When RhCl3(a) → RhCl2(a) + Cl(a) on the Rh(111) surface with a preadsorbed silicon density of 9.9 atoms/nm² (1.01 nm² cell) is calculated with harmonic transition-state theory on RPBE//rev-vdW-DF2 (remark: a bond is so stretched that an adsorbate may be little more than its pieces; it may split as it lands; may be too fast, as any rise to the separated fragments isn't counted), the lg(k_fwd/s⁻¹) at 200 °C is 10.5, the lg(k_fwd/s⁻¹) at 300 °C is 10.8 and the lg(k_fwd/s⁻¹) at 400 °C is 11.1.

When the insertion ReCl5(g) + SiCl2(g) → Re(SiCl3)Cl4(g) is calculated with ωB97X-D3(BJ) (remark: an atom bridges the metal and another atom in the product), the Re···Cl distance for the cleaved bond in the product is 3.89 Å, the Re–Cl Mayer bond order in the product (broken bond) is 0.03, the interatomic distance R(Re-Si) of the newly created bond in the product is 2.43 Å, the Re–Si Mayer bond order in the product (new bond) is 0.90, the interatomic distance R(Si-Cl) of the newly created bond in the product is 2.01 Å and the Si–Cl Mayer bond order in the product (new bond) is 1.29.

When the band of the symmetric Si-C stretch of CH3 bonded to Si (one mode per cell) at the reacting site after the step O-H* + SiMe3(NEt2) → O-SiMe2(NEt2)* + CH4 on α-cristobalite SiO2(101) with 4.9 single silanols per nm² (1.6 nm² cell) is calculated with DFT-PBEsol (remark: such values missed their lab check in r2SCAN+rVV10; the product may have lower forms; less sure, as it couples to atoms that were held), the harm. freq. is 591 cm⁻¹.

When interstitial C near the interface of amorphous HfO2 on amorphous InGaZn4O7 (4.5 Å into the amorphous InGaZn4O7 from interface 2, bonded to 3 O at charge +4, bonded to 1 Ga + 2 O at charge +2) is calculated with HISS (remark: one site in one model; includes a wider rearrangement of the stack; the defect moves or rebonds away from this site; not converged with the cell's size; the same calculation in HSE06 missed its lab check), the spacing of the (q/q−1) and (q+1/q) charge transition levels, U_eff = ε(q/q−1) − ε(q+1/q), at q = +3 is -0.78 eV.

When the aqueous reaction of HF with B(OH)F-OSi(OH)3 (a model cluster for borosilicate glass) that breaks the B–O bond (3 additional explicit water molecules, 1 M etchant, associative mechanism) is calculated with ωB97M-V/SMD//B3LYP-D4 (remark: this method missed its lab check), the electronic complexation energy (reactant complex minus separated reactants) is -39.1 kJ/mol.

When an O atom (neighbours In at 2.04 Å (which has 5 O), In at 2.16 Å (5 O), In at 2.17 Å (5 O)) in amorphous indium-zinc oxide (2:1 In:Zn) (defect-free, melt-quenched sample 7, broadened by 1 eV, energy scale aligned to the experimental peak of ZnO) is calculated with LAK with a full core hole on r2SCAN geometries (remark: such values missed their lab check; a learned potential made the glass), the photon energy at which the O K-edge absorption cross section first reaches 0.25 Mb is 531.24 eV, the intensity-weighted mean energy of the O K-edge absorption (528–548 eV) is 538.12 eV, the O K-edge XAS peak position (1st of 3 peaks) is 532.9 eV, the O K-edge XAS peak position (peak 2 of 3) is 537.5 eV and the position of the 3rd of 3 oxygen K-edge X-ray absorption peaks is 544.4 eV.

We ran G0W0@ωB97X-D3(BJ)//ωB97X-D3(BJ) on gaseous RhO2 (name: rhodium dioxide) (remark: not checked against measurements) and found that its ionisation energy of occupied level 13, counted from the highest, degenerate levels grouped is 28.6 eV and its ionisation energy of occupied level 14, counted from the highest, degenerate levels grouped is 30.2 eV.

When an O atom (bonded to 1 Ga and 3 Zn; 3.96 Å from the defect) at an O vacancy holding one H (charge -1; as H on metal; the missing O was bonded to 2 Ga and 1 Zn; nearest metals Ga at 1.8 Å, Ga at 1.8 Å, Zn at 2.4 Å, Zn at 3.0 Å and Zn at 3.3 Å) in amorphous gallium-zinc oxide (1:1 Ga:Zn) is calculated with LAK on r2SCAN geometries (remark: such values missed their lab check; a learned potential made the glass; metals trap two of the electrons), the ¹⁷O C_Q is 2.48 MHz.

We ran DD-RSH-CAM on substitutional K on the Mg site in ordered Mg0.5Zn0.5O (Pmc2_1) (atomically ordered alloy) (remark: the host's gap may be too wide; this method missed its lab check) and found that its E(+1/0) - E_VBM is 1.97 eV, its E_CBM - E(+1/0) is 3.76 eV, its E(0/-1) - E_VBM is 2.53 eV and its E_CBM - E(0/-1) is 3.20 eV.

When the ligand transfer F* + TiCl4 → Cl* + TiFCl3, which hands Cl to a top In atom (originally bonded to 6 F; already with 2 Cl in place of as many F) on InF3 (01-12) surface (1.17 nm² surface cell) is calculated with ωB97M-V//r2SCAN+rVV10 (remark: not checked against measurements; the ligand ends on another atom), the ΔE_rxn (separated reactants → separated products) is -0.27 eV.

We ran DFT-HSE06 on an O vacancy with added H near the interface of SiO2 on relaxed Si0.5Ge0.5(001) (0.0 Å into the amorphous SiO2 from interface 1) (remark: one site in one model) and found that its integrated spin density in charge state -1 is 0.00 μ_B, its shortest bond length of the H atom, to Si, charge state -1 is 1.509 Å and its intrinsic atomic orbital (IAO) partial charge of H in charge state -1 is -0.16 e.

We ran r2SCAN on r2SCAN+rVV10 geometries on an O atom (in C4H10AlO; bonded to C and Al, and to Ge of the surface) of the adsorbed product of the step AlMe2(OiPr) → AlMe(OiPr)* + Me* on bare (100)-oriented germanium surface with asymmetric dimers in a primitive (2×2) pattern (adsorption density 0.78 nm⁻²) (remark: the product may have lower forms) and found that its ground-state Bader charge of O is -1.37 e, its Bader charge on core-ionised O, counting the hole's positive charge is -0.83 e and its Bader electrons gained by the adsorbate upon core-hole creation (overestimates the charge transfer) is 0.32.